Simulation summary

With DFT-r2SCAN, we obtain for an O atom (bonded to 3 In; to 3 In and 1 Zn without the defect; 1.48 Å from the defect) at interstitial H (charge +1; as a hydroxyl; nearest metals Zn at 2.3 Å, In at 2.6 Å, Ga at 2.7 Å, In at 2.7 Å and In at 2.9 Å) in amorphous indium gallium zinc oxide with an atomic ratio of In:Ga:Zn = 4:1:1 (remark: such values missed their lab check; a learned potential made the glass; includes a lasting rearrangement of the glass; the sign means little, as η is near 1) a nuclear quadrupole coupling constant C_Q of ¹⁷O of 3.85 MHz and an asymmetry parameter η of the electric field gradient tensor of 0.90.
Calculations on an O atom (bonded to 2 In, 1 Ga and 1 Zn; 3.09 Å from the defect) at an O vacancy (charge +2; the missing O was bonded to 1 In, 1 Ga and 1 Zn; nearest metals In at 2.8 Å, Zn at 2.9 Å, Ga at 3.1 Å, In at 3.3 Å and Ga at 3.5 Å) in amorphous indium gallium zinc oxide with an atomic ratio of In:Ga:Zn = 2:3:1 with DFT-r2SCAN (remark: such values missed their lab check; a learned potential made the glass; includes a lasting rearrangement of the glass) yield a nuclear quadrupole coupling constant C_Q of ¹⁷O of -1.96 MHz and an asymmetry parameter η of the electric field gradient tensor of 0.84.